Simulation summary

* AlCu in R-3m, No. 166, (11-20) surface, film 5.5 angstroms in thickness: GGA-PBEsol average distance from each atom to its closest neighbor 2.476 Å, height difference between the highest and lowest nuclei in the film 4.061 Å, closest atom–atom distance 2.435 Å
* As3BGaIn in P3m1, No. 156, (11-20) surface, film 3.9 angstroms in thickness: GGA-PBEsol average distance from each atom to its closest neighbor 2.242 Å, height difference between the highest and lowest nuclei in the film 2.990 Å, closest atom–atom distance 1.982 Å
* GeNiSi in F-43m, No. 216, (110) surface, film 7.9 angstroms in thickness: GGA-PBE average distance from each atom to its closest neighbor 2.381 Å, height difference between the highest and lowest nuclei in the film 6.169 Å, closest atom–atom distance 2.304 Å
* NW in P63mc, No. 186, (10-10) surface, film 9.9 angstroms in thickness: DFT-LDA average distance from each atom to its closest neighbor 1.969 Å, height difference between the highest and lowest nuclei in the film 8.602 Å, closest atom–atom distance 1.935 Å
* InAlPAs in R3m, (11-20) surface, 6.2 Å film: GGA-PBE average distance from each atom to its closest neighbor 2.453 Å, height difference between the highest and lowest nuclei in the film 4.884 Å, closest atom–atom distance 2.361 Å
* CoCuNi in P3m1, No. 156, (11-20) surface, film 3.7 angstroms in thickness: GGA-PBEsol average distance from each atom to its closest neighbor 2.336 Å, height difference between the highest and lowest nuclei in the film 2.451 Å, closest atom–atom distance 2.169 Å
* Bi2NbO8V in I-4m2, No. 119, (100) surface, film 11.1 angstroms in thickness: r²SCAN average distance from each atom to its closest neighbor 1.870 Å, height difference between the highest and lowest nuclei in the film 10.09 Å, closest atom–atom distance 1.668 Å
* LaPd2Sb2 in P4/nmm, No. 129, (100) surface, film 7.1 angstroms in thickness: GGA-PBE average distance from each atom to its closest neighbor 2.777 Å, height difference between the highest and lowest nuclei in the film 5.377 Å, closest atom–atom distance 2.575 Å
* CaO6V2 in C2/m, No. 12, (110) surface, film 3.5 angstroms in thickness: GGA-PBE average distance from each atom to its closest neighbor 1.762 Å, height difference between the highest and lowest nuclei in the film 2.289 Å, closest atom–atom distance 1.665 Å
* HfTi2, (100)-cut slab, ~7 Å slab cut parallel to {111} of the cubic parent structure, with Nb occupying the outermost Ti sites: GGA-PBEsol average distance from each atom to its closest neighbor 2.757 Å, thickness t measured between outermost atomic centres 5.141 Å, distance from a substituent to the closest unsubstituted atom of the slab 2.671 Å
* ReW4 in R-3m, No. 166, (0001) surface, film 9.1 angstroms in thickness: GGA-PBEsol average distance from each atom to its closest neighbor 2.567 Å, height difference between the highest and lowest nuclei in the film 7.657 Å, closest atom–atom distance 2.485 Å
* NbWGe2Si2 in C2/m, (100) surface, 8.1 Å film: r²SCAN average distance from each atom to its closest neighbor 2.577 Å, height difference between the highest and lowest nuclei in the film 6.768 Å, closest atom–atom distance 2.506 Å
* PdSe2 in Pa-3, No. 205, (100) surface, film 15.8 angstroms in thickness: GGA-PBEsol average distance from each atom to its closest neighbor 2.465 Å, height difference between the highest and lowest nuclei in the film 13.91 Å, closest atom–atom distance 2.404 Å
* O5TiW in Pmn21, No. 31, (100) surface, film 7.6 angstroms in thickness: GGA-PBE average distance from each atom to its closest neighbor 1.779 Å, height difference between the highest and lowest nuclei in the film 6.502 Å, closest atom–atom distance 1.699 Å
* hcp Hf, (0001) surface, film 7.6 angstroms in thickness: GGA-PBE average distance from each atom to its closest neighbor 3.050 Å, height difference between the highest and lowest nuclei in the film 4.852 Å, closest atom–atom distance 3.050 Å
* AlAuO2 in R-3m, No. 166, (11-20) surface, film 7.2 angstroms in thickness: GGA-PBEsol average distance from each atom to its closest neighbor 1.894 Å, height difference between the highest and lowest nuclei in the film 5.893 Å, closest atom–atom distance 1.780 Å
* Bi2InSbTe6 in Cm, sheet, 1 layer: PBE+D3(BJ) average distance from each atom to its closest neighbor 3.016 Å, thickness t measured between outermost atomic centres 7.467 Å, unit-cell edge length a 4.297 Å, lattice parameter b 7.386 Å
* antifluorite Li2Se, (110) surface, film 8.5 angstroms in thickness: r²SCAN average distance from each atom to its closest neighbor 2.523 Å, height difference between the highest and lowest nuclei in the film 6.263 Å, closest atom–atom distance 2.499 Å
* NbP in I41md, (110) surface, 7.0 Å film: GGA-PBEsol average distance from each atom to its closest neighbor 2.448 Å, height difference between the highest and lowest nuclei in the film 5.968 Å, closest atom–atom distance 2.376 Å
* Ge4S4Se3Te, ultrathin sheet: DFT-LDA average distance from each atom to its closest neighbor 2.459 Å, thickness t measured between outermost atomic centres 3.242 Å, unit-cell edge length a 6.913 Å, average distance from Se to its 3 nearest neighbors 2.527 Å, average distance from Te to its 3 nearest neighbors 2.763 Å
* GaMn in P213, No. 198, (001) surface, film 4.7 angstroms in thickness: GGA-PBEsol average distance from each atom to its closest neighbor 2.454 Å, height difference between the highest and lowest nuclei in the film 3.176 Å, closest atom–atom distance 2.454 Å
* AsF6Rb in R-3, No. 148, (11-20) surface, film 11.4 angstroms in thickness: r²SCAN average distance from each atom to its closest neighbor 1.892 Å, height difference between the highest and lowest nuclei in the film 10.23 Å, closest atom–atom distance 1.734 Å
* Cd5Se2Te3 in Cm, No. 8, (010) surface, film 9.1 angstroms in thickness: GGA-PBE average distance from each atom to its closest neighbor 2.699 Å, height difference between the highest and lowest nuclei in the film 7.525 Å, closest atom–atom distance 2.626 Å
* FeGe2Mn in P21, No. 4, (001) surface, film 9.4 angstroms in thickness: GGA-PBE average distance from each atom to its closest neighbor 2.414 Å, height difference between the highest and lowest nuclei in the film 8.935 Å, closest atom–atom distance 2.362 Å